Formula	Symmetry	Case	Method	Remark	Result	experiment
MnRu2Ta3	-	slab cut parallel to the (110) plane, roughly 9 angstroms thick	TASK	-	E_vac − EF 4.39 eV	-
(010) barium zinc oxide surface	Pna21	thickness t = 3.7 Å	PBEsol+D3(BJ)	doubtful: it includes the strain energy of another functional's geometry	specific surface energy 0.91 J m-2	-
IrTa8	I4/mmm	-	DFT (PBEsol)	-	DOS within ~0.2 eV of EF 0.859 states/eV per atom	-
hafnium monosilicide	Fm-3m	-	DFT-LDA	-	bulk modulus B0 136 GPa	-
Ga2Sc2Zr	-	slab cut parallel to the (101) plane, film thickness ~12 Å, plane indexed on the ordered lattice, In replacing the outermost Ga atoms	DFT (PBEsol)	-	DOS within ~0.2 eV of EF 1.086 states/eV per atom	-
hexagonal zirconium(II) oxide	-	iridium substituting for zirconium (6-fold site), substituted fraction x = 1/27	HSE06 hybrid DFT	-	DOS within ~0.4 eV of EF 0.106 states/eV per atom	-
MoV	Fd-3m	neutral molybdenum vacancy, 32-atom host supercell	r²SCAN+D3(BJ)	-	DOS within ~0.4 eV of EF 0.944 states/eV per atom	-
MgN2Zr	-	slab cut parallel to the (001) plane, thickness ≈ 11 Å, indexed as {11-20} in the underlying hexagonal cell	DFT (PBEsol)	-	length of lattice vector a 4.444 Å; b-axis length 6.404 Å; mean nearest-neighbour (NN) spacing 2.066 Å; vertical height h between the lowest and highest atoms 9.396 Å	-
ordered Mg0.2Cd0.4Hg0.4S	Imm2	neutral sulfur self-interstitial, 30-atom host supercell, chemical potentials taken from the elemental phases	HSE06 hybrid DFT	doubtful: it includes the strain energy of another functional's geometry	defect formation enthalpy ΔHf 1.56 eV	-
Al5Ta4	I4/mmm	neutral interstitial hydrogen, 27-atom host supercell	r²SCAN+SOC	-	DOS within ~0.4 eV of EF 0.372 states/eV per atom	-
Mn4P2U	P42/mnm	-	DFT (PBEsol)	without LO-TO splitting	top zone-centre optical mode 441 cm^-1	-
CuO6Pd3	R3	neutral interstitial hydrogen, 40-atom host supercell	BEEF-vdW	-	DOS within ~0.4 eV of EF 0.547 states/eV per atom	-
Ga2Al4N5As	Cm	neutral Al-on-Ga antisite (next to 4 N), 24-atom cell, from the pure elements	DFT-LDA	doubtful: it includes the strain energy of another functional's geometry	defect formation enthalpy ΔHf -1.70 eV	-
(110) face-centered cubic zirconium surface	-	thickness t = 14.2 Å	r2SCAN meta-GGA	-	E_vac − EF 3.18 eV	Zr (P63/mmc): work function 4 eV (approximate mid-value of reported values)
(010) ordered Cd0.5Hg0.5Se surface	Cm	thickness t = 6.5 Å	HSE06 hybrid DFT	-	specific surface energy 0.26 J m-2	-
(11-20) B2PSb surface	R3m	thickness t = 8.6 Å	DFT-LDA	doubtful: it includes the strain energy of another functional's geometry	specific surface energy 1.39 J m-2	-
O3SrV	R-3m	-	HSE06 hybrid DFT	-	DOS within ~0.4 eV of EF 0.272 states/eV per atom	-
Sr2Au6AgZn	C2/m	neutral Au vacancy (site 2 of 2), 30-atom cell	BLYP	-	DOS within ~0.4 eV of EF 0.359 states/eV per atom	-
Ta15W	Pm-3m	V substituting for Ta (site 1 of 4), 1 in 30	r2SCAN meta-GGA	-	length of lattice vector a 6.575 Å; average bond length at the dopant site (8 nearest neighbors) 2.834 Å; relative change in volume per atom -0.773 %	-
Ca4CdCu3O8	I4/mmm	-	r2SCAN meta-GGA	-	average volume per atom 12.3 A^3/atom	-
(10-10) Br6Ca2Pb surface	P-31m	thickness t = 18.9 Å	r2SCAN meta-GGA	-	E_vac − E_VBM 6.58 eV	-
CuFe2Sc5	Fmmm	neutral scandium on the copper site, 32-atom host supercell	DFT (PBEsol)	-	DOS within ~0.4 eV of EF 1.223 states/eV per atom; near-EF spin polarization -4.10 %; total spin moment ms of the cell 0.979 μB; highest spin moment of any atom 0.320 μB	-
LaAuO	R-3m	(11-20) surface, 6.1 Å film	r²SCAN+D3(BJ)-ATM	-	specific surface energy 0.88 J m-2	-
ordered BaHf0.5Zr0.5Sn2O7	C2	-	DFT (PBEsol)	-	CBM effective mass 0.40 m₀	-